Calculations on the band of the O-H stretch of weakly hydrogen-bonded OH bonded to Si (the higher in wavenumber of 2 such; 2 modes per cell) at the reacting site before the step O-SiMe3* + ZrCl4 → O-ZrCl3* + SiMe3Cl (earlier: SiMe3(NMe2) binds at O-H and loses NMe2 as HNMe2) on hydroxylated (101) face of α-cristobalite SiO$_{2}$ with 4.9 OH nm⁻² present as single silanols (1.6 nm² per periodic cell) with PBEsol (remark: not checked against measurements; rough, from few k-points) yield an infrared intensity (per cell, summed over both in-plane directions) of 880 km/mol.